Calculated properties

When LiPdGa2 (Fm-3m) is calculated with r²SCAN, the density is 7.37 g/cm³, the energy above competing phases is 8 meV/atom, the cohesive energy is 3.36 eV/atom and the states at Fermi level is 0.20 per eV per atom. When AgTl2Bi2 (Amm2) is calculated with r²SCAN, the density is 10.67 g/cm³, the energy above competing phases is 110 meV/atom, the cohesive energy is 2.23 eV/atom and the states at Fermi level is 0.46 per eV per atom. We ran r²SCAN+U on BeMnF4 (I-42m) and found that its density is 3.72 g/cm³ and its energy above competing phases is 60 meV/atom. When Ni2PtSi (I4/mcm) is calculated with r²SCAN, the density is 11.83 g/cm³, the energy above competing phases is 19 meV/atom, the cohesive energy is 5.40 eV/atom and the states at Fermi level is 0.27 per eV per atom. We ran PBEsol on Li3Ca4IrN4 (Cmmm) and found that its density is 3.86 g/cm³ and its states at Fermi level is 0.07 per eV per atom. When YSF (hexagonal β, P63/mmc) is measured, the density is 3.97 g/cm³ (X-ray density). We ran r²SCAN on YSF (Pnma) and found that its density is 4.61 g/cm³ and its cohesive energy is 5.99 eV/atom. We ran r²SCAN on HfSnO4 (P21212) and found that its density is 8.29 g/cm³, its energy above competing phases is 37 meV/atom and its cohesive energy is 6.30 eV/atom. When BaOsB (P4/nmm) is calculated with r²SCAN, the density is 6.95 g/cm³, the energy above competing phases is 12 meV/atom, the cohesive energy is 5.66 eV/atom and the states at Fermi level is 0.84 per eV per atom. We ran r²SCAN on CrV4CN4 (Amm2) and found that its density is 6.37 g/cm³, its energy above competing phases is 58 meV/atom, its cohesive energy is 5.94 eV/atom and its states at Fermi level is 0.15 per eV per atom. When TlSbS2 (weissbergite, P-1) is measured, the density is 5.79 g/cm³. When TlSbS2 (C2/c) is calculated with optB86b-vdW, the density is 5.94 g/cm³. We ran r²SCAN on SrAuGe (P-6m2) and found that its density is 7.83 g/cm³, its energy above competing phases is -3 meV/atom, its cohesive energy is 3.77 eV/atom and its states at Fermi level is 0.47 per eV per atom. We ran r²SCAN on LaSc3Al4 (P4/mmm) and found that its density is 3.75 g/cm³, its energy above competing phases is 34 meV/atom, its cohesive energy is 4.23 eV/atom and its states at Fermi level is 0.42 per eV per atom. We ran r²SCAN on Au3Cd5 (I4/mcm) and found that its density is 12.10 g/cm³, its energy above competing phases is -1 meV/atom, its cohesive energy is 2.16 eV/atom and its states at Fermi level is 0.15 per eV per atom. We ran r²SCAN+rVV10 on PbPtF4 (I4/mcm) and found that its density is 8.45 g/cm³ and its cohesive energy is 4.01 eV/atom. When CsI2Cl (Pnma) is calculated with r²SCAN+rVV10, the density is 4.32 g/cm³, the energy above competing phases is -5 meV/atom and the cohesive energy is 2.43 eV/atom. When ScMo2B6 (R-3m) is calculated with r²SCAN, the density is 6.17 g/cm³, the cohesive energy is 6.43 eV/atom and the states at Fermi level is 0.325 per eV per atom. When TiReMn (P-3m1) is calculated with r²SCAN, the density is 11.81 g/cm³, the energy above competing phases is 100 meV/atom, the cohesive energy is 5.37 eV/atom and the states at Fermi level is 0.25 per eV per atom. When CsB(OH)4(H2O)2 (α, I-4) is measured, the density is 2.51 g/cm³. We ran r²SCAN on CsB(OH)4·2H2O (Cc) and found that its density is 2.65 g/cm³, its energy above competing phases is -13 meV/atom and its cohesive energy is 4.09 eV/atom. When KSc(SO4)2 (monoclinic, KFe(SO4)2 type, C2/m) is measured, the density is 2.58 g/cm³ (X-ray density). We ran r²SCAN+rVV10 on KSc(SO4)2 (P-3) and found that its density is 2.80 g/cm³, its energy above competing phases is -25 meV/atom and its cohesive energy is 5.09 eV/atom. We ran PBE on TiNb2B2 (P4/mbm) and found that its density is 6.87 g/cm³, its energy above competing phases is -10 meV/atom, its cohesive energy is 7.03 eV/atom and its states at Fermi level is 0.67 per eV per atom. When NaIrS2 (R3m) is calculated with r²SCAN, the density is 6.39 g/cm³, the energy above competing phases is 31 meV/atom and the cohesive energy is 4.36 eV/atom. When elpasolite K2NaAlH6 is calculated with r²SCAN, the density is 1.72 g/cm³, the energy above competing phases is -31 meV/atom and the cohesive energy is 2.39 eV/atom. As measured, Cs2TeI6 (Fm-3m) has a density of 4.83 g/cm³ (K2PtCl6 type, calculated from X-ray cell, X-ray powder diffraction). We ran r²SCAN+rVV10 on vacancy-ordered double perovskite Cs2TeI6 and found that its density is 4.81 g/cm³, its energy above competing phases is -82 meV/atom and its cohesive energy is 2.37 eV/atom. When LiH (Fm-3m) is measured, the density is 0.769 g/cm³ (298 K). When LiH (P63/mmc) is calculated with r²SCAN, the density is 0.81 g/cm³ and the energy above competing phases is 27 meV/atom. In the lab, MgCu2 (Fd-3m) shows a density of 5.76 g/cm³ (single crystal, 298 K). We ran r²SCAN on MgCu2 (Fd-3m) and found that its density is 5.97 g/cm³, its energy above competing phases is -56 meV/atom, its cohesive energy is 3.29 eV/atom and its states at Fermi level is 0.39 per eV per atom. When Y2H2Se (P-3m1) is calculated with r²SCAN, the density is 5.19 g/cm³, the cohesive energy is 4.42 eV/atom and the states at Fermi level is 0.133 per eV per atom. We ran r²SCAN on Rb2AuCl (P4/mmm) and found that its density is 5.11 g/cm³, its energy above competing phases is 50 meV/atom and its cohesive energy is 2.78 eV/atom. We ran r²SCAN+rVV10 on Ba4(O2)Br6 (P63mc) and found that its density is 4.69 g/cm³ and its cohesive energy is 4.43 eV/atom. We ran PBE on RbAgCd4As2 (R-3m) and found that its density is 5.82 g/cm³, its energy above competing phases is 32 meV/atom, its cohesive energy is 1.72 eV/atom and its states at Fermi level is 0.12 per eV per atom. We ran r²SCAN on RbH2IBr2 (Cm) and found that its density is 3.18 g/cm³, its energy above competing phases is 13 meV/atom and its cohesive energy is 2.32 eV/atom. We ran r²SCAN+rVV10 on NaBa4Nb3S12 (P1) and found that its density is 3.42 g/cm³ and its cohesive energy is 5.05 eV/atom. When Ti4GaAlN2 (P-6m2) is calculated with r²SCAN, the density is 5.06 g/cm³, the energy above competing phases is 0 meV/atom, the cohesive energy is 5.65 eV/atom and the states at Fermi level is 0.44 per eV per atom.